Computed values

r2SCAN+D3(BJ)-ATM predicts that Na substituting for Si in CsCl-type RuSi (Pm-3m) (1 in 16) (remark: doubtful) has a density of states within about 0.4 eV of the Fermi level of 0.201 states/eV per atom. DFT-r2SCAN gives the (100) face of TaNb2Mo5 (I4/mmm, no. 139) (4.5 Å film) a mean distance to the nearest neighbour of 2.593 Å, a distance between the film's outermost nuclei of 2.347 Å and a shortest distance between two atoms of 2.519 Å. DFT-HSE06 predicts that La2PTe (R-3m, no. 166) has a density of states within about 0.4 eV of the Fermi level of 0.345 states/eV per atom. DFT-r2SCAN predicts that Zr substituting for Nb in TiNb2V2B6 (Cmmm) (1 in 8) has a lattice constant a of 3.061 Å, a lattice constant b of 22.20 Å, a lattice constant c of 3.194 Å, a mean distance from the doped site to its 7 nearest neighbours of 2.420 Å and a change in volume per atom of 0.879 %. DFT-r2SCAN predicts that the (001) face of LaNiGe2 (Cmcm, no. 63) (4.2 Å film) has a work function of 3.77 eV. SOGGA predicts that MnCr2SnO6 (R3, no. 146) has a largest spin moment on one atom of 4.332 μB. r2SCAN+rVV10 gives the (001) face of NaRhF6 (Fm-3m, no. 225) (8.3 Å film) an electron affinity of 7.75 eV. r2SCAN+D3(BJ) predicts that oxygen substituting for selenium in 2H-NbSe2 (P63/mmc, no. 194) (1 in 16) (remark: doubtful: the cells may differ in a second way, such as a distortion that only some of them made, so their differences needn't come from the stated change) has a substitution energy of -1.95 eV.